Calculated properties

HSE06+D3 run on Al2Se5 (C2/m), at 1.5 gigapascals finished: volume per atom = 24 Å³ per atom
DFT (PBEsol) run on CoPt2Cu (P4/mmm) finished: volume per atom = 13 Å³ per atom
HSE06 hybrid DFT run on RbTaBr6 (R-3m) finished: volume per atom = 38 Å³ per atom
HSE06 hybrid DFT run on Gd2Pd6In (P-3m1), uniaxial strain ∥ [0001]: -1.5% finished: volume per atom = 19 Å³ per atom